Calculated properties

triclinic ordered Sn0.25Ge0.75 in No. 2, P substituting for Sn (next to 2 Ge and 2 Sn), 1 in 8 by PBEsol -> lattice parameter along the a axis 4.155 Å, unit-cell parameter b 7.185 Å, lattice parameter c 14.38 Å, doped-site bond distance d_avg, averaged over the 4 nearest neighbours 2.521 Å, relative variation of the volume per atom -1.326 %
Pb2GeBr6 in C2/m by r2SCAN+rVV10 -> lattice parameter along the a axis 7.345 Å, unit-cell parameter b 4.242 Å, lattice parameter c 19.22 Å, crystallographic density D_x 5.403 g/cm3, average nearest-neighbour interatomic distance 2.968 Å, avg. distance from Ge to its 6 NNs 2.863 Å
In3GaAl4As8 in Cm, B substituting for In (site 3 of 3), 1 in 6 by r2SCAN -> lattice parameter along the a axis 26.64 Å, unit-cell parameter b 4.071 Å, lattice parameter c 7.052 Å, doped-site bond distance d_avg, averaged over the 4 nearest neighbours 2.200 Å, relative variation of the volume per atom -4.026 %
monoclinic BaP3 in No. 14, Sr substituting for Ba, 1 in 8 by r2SCAN -> lattice parameter along the a axis 6.509 Å, unit-cell parameter b 7.809 Å, lattice parameter c 8.212 Å, doped-site bond distance d_avg, averaged over the 10 nearest neighbours 3.356 Å, relative variation of the volume per atom -0.934 %
clinopyroxene MgGeO3 in C2/c, Au substituting for Mg (site 2 of 2), 25% Au by HSE06 -> lattice parameter along the a axis 9.963 Å, unit-cell parameter b 9.238 Å, lattice parameter c 5.337 Å, doped-site bond distance d_avg, averaged over the 6 nearest neighbours 2.356 Å, relative variation of the volume per atom 7.989 %
monoclinic Nb5V in No. 12, Hf substituting for Nb (site 3 of 3), 1 in 20 by PBEsol -> lattice parameter along the a axis 4.612 Å, unit-cell parameter b 13.62 Å, lattice parameter c 3.237 Å, doped-site bond distance d_avg, averaged over the 14 nearest neighbours 3.020 Å, relative variation of the volume per atom 0.816 %
triclinic TeSe3O in No. 1 by r2SCAN -> lattice parameter along the a axis 4.416 Å, unit-cell parameter b 6.322 Å, lattice parameter c 10.34 Å
monoclinic AuCu6Sn5 in No. 6, In substituting for Sn (site 4 of 5), 1 in 10 by r2SCAN -> lattice parameter along the a axis 4.096 Å, unit-cell parameter b 5.019 Å, lattice parameter c 10.72 Å, doped-site bond distance d_avg, averaged over the 6 nearest neighbours 2.685 Å, relative variation of the volume per atom -0.172 %